Calculated properties

## shorted thin-film capacitor of wurtzite-structured Ga0.67Sc0.33N(0001) with C-terminated TiC(111) as top and bottom electrodes, 8 cation planes thick, ordered alloy with zigzag chains of the rarer cation, rock-salt TiC strained to fit the film, single domain, at the interface that the polarization points away from
r2SCAN+rVV10 results
remark: not checked against measurements; the electrode is strained by up to 6.3%; an electrode reconstructed; an interface reacted
number of contacts per unit area between film N and electrode Ti atoms: 10.6 per nm²
smallest interatomic separation between film-side N and electrode-side Ti: 2.02 Å
⟨d⟩ of N(film)–Ti(electrode) contacts: 2.05 Å
number of contacts per unit area between film Sc and electrode C atoms: 10.6 per nm²
smallest interatomic separation between film-side Sc and electrode-side C: 2.29 Å
⟨d⟩ of Sc(film)–C(electrode) contacts: 2.43 Å